Calculated properties

Within r²SCAN, orthorhombic Ga4Na9 in Cmcm (+3% (001) biaxial strain) is found to have an energy relative to the unstrained cell of 6.470 meV/atom and a mean in-plane stress, positive in tension of 1.270 GPa.

orthorhombic Al3InSb4 in Amm2 was studied in PBEsol0, where its calculated band gap equals 1.93 eV.

Within PET-OMat-S+D3(BJ) (machine-learned potential), rhombohedral In2SeS in R3m (+0.75% uniaxial deformation along [0001]) is found to have an energy relative to the unstrained cell of 0.133 meV/atom and a uniaxial stress, positive in tension of 0.195 GPa.

Within GGA-PBEsol, rutile titania in P4_2/mnm (-3% (001) biaxial strain) is found to have an energy relative to the unstrained cell of 23.64 meV/atom and a mean in-plane stress, positive in tension of -12.19 GPa.

LiPtIn2 in Fm-3m was studied in DFT-LDA, where its density of states within about 0.2 eV of the Fermi level equals 0.246 states/eV per atom and its mean Fermi velocity equals 10.88 10⁵ m/s.

Within DFT-LDA, hexagonal Ti5Ge3 in P6_3/mcm (-1% (0001) biaxial strain) is found to have a density of states within about 0.4 eV of the Fermi level of 0.734 states/eV per atom.

Within revTPSS, hexagonal Pd6AlBBi in P-6 (-1.2% uniaxial deformation along [0001]) is found to have a density of states within about 0.2 eV of the Fermi level of 0.310 states/eV per atom.

CuMnAs in Pmm2 (+0.5% biaxial strain in the (001) plane) was studied in GGA-PBE, where its net moment equals 0.95 μB/atom.